{"formula": "TiBr2Cl", "sg": "Ama2", "xc": "r²SCAN+D3(BJ)", "ρ [g/cm^3]": 3.767, "mean nearest-neighbour (NN) spacing [angstrom]": 2.482, "unit-cell edge length a [angstrom]": 5.835, "cell parameter along the b axis [angstrom]": 6.564, "c-axis lattice parameter [angstrom]": 11.19, "mean separation ⟨d⟩ between chlorine and its 2 closest neighbors [angstrom]": 2.414}
{"formula": "Mo2VTiN4(11-20) slab", "sg": "P-6m2", "case": "d_slab = 5.6 Å", "xc": "PBEsol", "electronic density of states near the Fermi level (within about 0.2 eV) [states/eV per atom]": 0.688}
{"formula": "CdSiSbAs", "sg": "I212121", "xc": "SevenNet-l3i5 (machine-learned potential)", "volume [Å³/atom]": 28.0}
{"formula": "ordered Ge0.25Si0.75(001) slab", "sg": "Pmmn", "case": "hydrogen-terminated film, 21.9 Å thick", "xc": "SCAN", "electron affinity χ [eV]": 3.86}
{"formula": "Sc6IrO12", "sg": "R-3", "xc": "r²SCAN+D3(BJ)", "highest spin moment of any atom [μB]": 1.366}
{"formula": "Sr6N2OF3", "sg": "C2/m", "case": "(010) surface, 5.6 Å film", "xc": "PBEsol", "vacuum work function [eV]": 2.38}
{"formula": "LaZnAl", "sg": "Imm2", "case": "(100) surface, 6.9 Å film", "xc": "WC", "vacuum work function [eV]": 2.89}
{"formula": "hexagonal K3Bi", "sg": "P63/mmc", "case": "Te substituting for Bi, 1 in 6", "xc": "HSE06", "highest spin moment of any atom [μB]": 0.018}
{"formula": "Au2Cu13", "sg": "P-1", "case": "Hg substituting for Au, 1 in 4", "xc": "HISS", "electronic density of states near the Fermi level (within about 0.4 eV) [states/eV per atom]": 0.219}
{"formula": "GaIn7P7As", "sg": "Pm", "xc": "r²SCAN", "unit-cell edge length a [angstrom]": 7.192, "cell parameter along the b axis [angstrom]": 4.142, "c-axis lattice parameter [angstrom]": 13.62}
{"formula": "UK2O4", "sg": "I4/mmm", "case": "neutral vacant potassium site, 35-atom simulation cell", "xc": "PBEsol", "mean radial displacement of the defect's first coordination shell (positive outward) [angstrom]": 0.104, "largest atomic shift in the host crystal [angstrom]": 0.223}
{"formula": "Ni2Si(100) slab", "sg": "P4/nmm", "case": "d_slab = 5.1 Å", "xc": "PBEsol", "surface formation energy [J m-2]": 2.18}
{"formula": "LiCd2GaSe4", "sg": "I-4", "case": "Pb substituting for Li, 1 in 4", "xc": "PBEsol", "theoretical maximum gap around the Fermi energy [eV]": 0.500, "theoretical energy gap between occupied and unoccupied states [eV]": 0.000}
{"formula": "AlRuTi6C4", "sg": "P-6m2", "case": "neutral vacant titanium site (site 3 of 3), pure-element reservoirs, 48-atom supercell", "xc": "HSE06", "remark": "doubtful: it includes the strain energy of another functional's geometry", "energy of formation [eV]": 8.20}
{"formula": "Sc3Ge2", "sg": "R-3", "case": "neutral scandium self-interstitial, 30-atom supercell, Sc-rich conditions", "xc": "SevenNet-l3i5 (machine-learned potential)", "energy of formation [eV]": 1.34}
{"formula": "Ni2PdPt2Fe5(110) slab", "sg": "Pmmm", "case": "d_slab = 8.5 Å", "xc": "HSE12s", "vacuum work function [eV]": 4.58}
{"formula": "ZrCu2S3(001) slab", "sg": "C2/m", "case": "d_slab = 19.2 Å", "xc": "r²SCAN+rVV10", "surface formation energy [J m-2]": 0.62}
{"formula": "wolframite-type MoNiO4", "case": "substitutional rhenium on the nickel site, 1 in every 4 substituted", "xc": "r²SCAN+rVV10", "remark": "not the ground state", "net spin magnetisation per cell [μB]": 7}
{"formula": "Ni6Pd2PtCa3", "sg": "C2/m", "case": "substitutional cobalt on the nickel site, 1 in every 18 substituted", "xc": "r²SCAN", "unit-cell edge length a [angstrom]": 8.694, "cell parameter along the b axis [angstrom]": 5.044, "c-axis lattice parameter [angstrom]": 8.997, "mean dopant–neighbour distance over the 7 closest atoms [angstrom]": 2.534, "per-atom volume change ΔV/V0 [%]": 0.363}
{"formula": "NiNbZrSi2", "sg": "C2/m", "xc": "PBEsol", "volume [Å³/atom]": 14.8}
{"formula": "ZnCoY2(110) slab", "sg": "P4/mmm", "case": "d_slab = 9.6 Å", "xc": "HSEsol", "electronic density of states near the Fermi level (within about 0.2 eV) [states/eV per atom]": 0.564, "spin polarization ratio near the Fermi energy [%]": -1.93, "highest spin moment of any atom [μB]": 1.723}
{"formula": "Al3AuPt2Zr3(10-10) slab", "sg": "P-62m", "case": "d_slab = 11.8 Å", "xc": "PBEsol", "theoretical VBM–CBM gap [eV]": 0.00}
{"formula": "full-Heusler AuBa2Sb(110) slab", "case": "d_slab = 8.6 Å", "xc": "HSE06", "E_vac − E_VBM [eV]": 3.28}
{"formula": "ordered TaTe1.25S0.75", "sg": "Pm", "xc": "rev-vdW-DF2", "heat of formation [eV atom⁻¹]": -0.65}